r2SCAN+rVV10 predicts that Cs6Au2I3Br (C2/m) has a mean Bader effective charge QB of Cs of 0.81 e, a mean Bader effective charge QB of Au of -0.79 e, a mean Bader effective charge QB of I of -0.81 e and a mean Bader effective charge QB of Br of -0.84 e.